Simulation summary

Si0.5Ge0.5(100)-(2×1), with one H on each dimer atom, etch step (*Ge)SiF3 + HF(g) + H2O(g) → *GeH + H2O(g) + SiF4(g) (HF breaking the last Si-Ge back bond, with H2O as the proton's relay; once the site has reacted with 2 HF), at a site where one Si atom starts bonded to F at 1.58, F at 1.59, F at 1.59, Ge at 2.37 Å, 1.22 nm² cell by r²SCAN+rVV10 (remark: not checked against measurements; one random arrangement of the alloy) -> ΔEco-ads of the two molecules prior to reaction (negative means binding) -0.87 eV, E_rxn, isolated reactants to isolated products -1.34 eV, reaction energy before product desorption, relative to the separated reactants -1.91 eV, energy change on desorption of both gaseous products 0.57 eV
the aqueous cleavage of the Y-O bond of Y(OH)F(H2O)-OY(OH)2(H2O) (a cluster model of Y2O3) by HF2⁻, 3 further explicit waters, etchant at 1 mol/L, a path on which the metal first binds the new group by PBE0-D3(BJ)/SMD//B3LYP-D4 (remark: this method missed its lab check; the change with temperature is unreliable; the metal has fewer neighbors than in many solids, so may react far more easily than its film; the metal may hold too few waters; ωB97M-V's barriers on metals are below measured ones; forms with a further bridge, which can be much lower, were left out) -> log10 of the reaction rate per bond in 1/s from the Eyring equation at 80 °C with 1 M etchant 5.7